Simulation summary

HSE06 on r2SCAN geometries predicts that an O atom (bonded to 1 Ga and 2 Zn; 1.76 Å from the defect) at an O vacancy (charge +2; the missing O was bonded to 2 Ga and 1 Zn; nearest metals Zn at 2.0 Å, Ga at 2.2 Å, Ga at 2.9 Å, Zn at 3.3 Å and Ga at 3.5 Å) in amorphous Ga-Zn oxide (Ga:Zn = 1:1) (remark: such values missed their lab check; a learned potential made the glass) has a quadrupole coupling C_Q of ¹⁷O of 6.17 MHz. LAK on r2SCAN geometries gives an O atom (bonded to 1 In and 2 Ga; 3.02 Å from the defect) at an O vacancy (charge 0; the missing O was bonded to 1 In and 2 Ga; nearest metals In at 1.7 Å, Ga at 1.8 Å, Ga at 2.6 Å, Ga at 3.1 Å and In at 3.8 Å) in amorphous oxide with a metal composition of In:Ga:Zn = 3:2:1 (remark: such values missed their lab check; a learned potential made the glass) a quadrupole coupling C_Q of ¹⁷O of 5.42 MHz. LAK on r2SCAN geometries gives an O atom (neighbours Zn at 1.92 Å (which has 4 O), Ga at 1.95 Å (4 O), In at 2.19 Å (5 O), In at 2.46 Å (6 O); 2.85 Å from the defect) at an O vacancy (charge 0; the missing O was bonded to 1 In and 2 Ga; nearest metals Ga at 1.6 Å, In at 1.7 Å, Ga at 2.2 Å, Zn at 2.9 Å and In at 3.1 Å) in amorphous In-Ga-Zn oxide (In:Ga:Zn = 2:3:1) (remark: such values missed their lab check; a learned potential made the glass) a quadrupole coupling C_Q of ¹⁷O of -3.03 MHz and a field-gradient asymmetry η of 0.45. HSE06 on r2SCAN geometries predicts that an O atom (bonded to 2 Ga and 1 Zn; 2.70 Å from the defect) at interstitial H (charge -1; as H on metal; nearest metals Ga at 1.5 Å, Zn at 2.0 Å, Ga at 3.0 Å, Ga at 3.3 Å and Ga at 3.3 Å) in amorphous Ga-Zn oxide (Ga:Zn = 5:1) (remark: such values missed their lab check; a learned potential made the glass; usually not the lowest form at this charge; includes a lasting rearrangement of the glass) has a quadrupole coupling C_Q of ¹⁷O of 6.17 MHz.